H atom in an interstitial position near the boundary between orthorhombic Hf0.5Zr0.5O2(100) and amorphous SiO2, 6.4 Å into the amorphous SiO2 from interface 1, bonded to 1 O at charge +1, bonded to 1 Si at charge -1, Fermi level at the VBM of orthorhombic Hf0.5Zr0.5O2, against H2 molecules by HISS (remark: one site in one model; not checked against measurements) => E_form(q = +1) -3.13 eV
amorphous indium zinc oxide with an atomic In:Zn ratio of 5:1, O atom (bonded to 4 In; 3.15 Å from the defect) at interstitial H (charge -1; as H on metal; nearest metals In at 1.9 Å, In at 1.9 Å, In at 3.1 Å, In at 3.3 Å and Zn at 3.4 Å) by r2SCAN meta-GGA (remark: such values missed their lab check; a learned potential made the glass; usually not the lowest form at this charge) => C_Q(¹⁷O) -2.34 MHz, asymmetry ηQ of the quadrupole coupling tensor 0.48
monoclinic O2Zr, complex formed by a Ta-for-Zr substitution and a Cl-for-O substitution (Ta_Zr–Cl_O), charge -1, spin 1/2, on the O site with 3 Zr at a mean 2.09 Å, about C1 symmetry, nucleus: Cl with 1 Ta at 2.39 Å, 2 Zr at 2.45 to 2.60 Å and 3 O at 2.62 to 2.73 Å, part of the defect, 2.39 Å from the atom with the most spin by HSE06 hybrid DFT (remark: this charge is never the stable one; the isotropic part lacks core polarization; in a test radical the isotropic part was over 25% off the all-electron value) => ³⁵Cl isotropic hyperfine coupling constant -0.31 MHz, A_aniso(³⁵Cl) (A∥ = A_iso + 2A_aniso) -0.91 MHz
the aqueous cleavage of the Sc-O bond of ScCl2(H2O)-OSc(OH)2(H2O) (a cluster model of Sc2O3) by HF2⁻, 3 further explicit waters, etchant at 1 mol/L, a path on which the metal first binds the new group by ωB97M-V/SMD//B3LYP-D4 (remark: this method missed its lab check; the metal has fewer neighbors than in many solids, so may react far more easily than its film; the metal may hold too few waters; ωB97M-V's barriers on metals are below measured ones; forms with a further bridge, which can be much lower, were left out) => gas-phase electronic component of the free-energy barrier at 25 °C -13.9 kJ/mol, implicit-solvent correction to the activation free energy at 25 °C 70.7 kJ/mol, ZPE part of the Gibbs barrier (25 °C) -3.0 kJ/mol, thermal enthalpy term in the activation free energy at 25 °C -2.0 kJ/mol, −TΔS contribution to ΔG‡ at 25 °C 3.1 kJ/mol
a-InGaZnO (In:Ga:Zn = 1:2:1), O atom (bonded to 2 Ga and 1 Zn; 2.53 Å from the defect) at an O vacancy (charge 0; the missing O was bonded to 1 In and 2 Ga; nearest metals Ga at 1.5 Å, Ga at 1.8 Å, In at 2.9 Å, In at 2.9 Å and Zn at 3.2 Å) by LAK on r2SCAN geometries (remark: such values missed their lab check; a learned potential made the glass) => C_Q(¹⁷O) 5.06 MHz
gas-phase dissociation Sc(OH)(OiPr)2 → Sc(OH)(OiPr) + OiPr by ωB97M-V//ωB97X-D3(BJ) (remark: not checked against measurements) => bond dissociation energy at 0 K 4.95 eV
a-InGaZnO (In:Ga:Zn = 3:2:1), O atom (bonded to 1 In, 1 Ga and 1 Zn; 3.41 Å from the defect) at interstitial H (charge -1; as a hydroxyl; nearest metals Ga at 2.3 Å, Zn at 2.6 Å, In at 2.7 Å, Ga at 2.7 Å and Ga at 3.0 Å) by LAK on r2SCAN geometries (remark: such values missed their lab check; a learned potential made the glass; it may ionize in a larger cell; metals trap two of the electrons, and in HSE06 such forms are almost never as stable as charge +1) => C_Q(¹⁷O) 3.80 MHz
β-N4Si3, Tc-for-Si substitution (Tc_Si), total magnetization (μB): 2 for q = -3, 3 for q = -4, metastable minimum for q = -3 by HISS (remark: one charge is never the lowest (negative U); an unsure charge correction; one vibration describes it poorly; such values missed their lab check) => mean number of phonons emitted (Huang–Rhys factor) on relaxing in charge state -3 from the charge -4 geometry 24, ħω_eff, charge state q = -3, along the -3/-4 configuration coordinate 55 meV, mean number of phonons emitted (Huang–Rhys factor) on relaxing in charge state -4 from the charge -3 geometry 22, ħω_eff, charge state q = -4, along the -3/-4 configuration coordinate 60 meV, full width at half maximum of the emission band at 0 K for electron capture at charge -3 0.44 eV, PL FWHM (0 K, hole capture, initial charge -4) 0.47 eV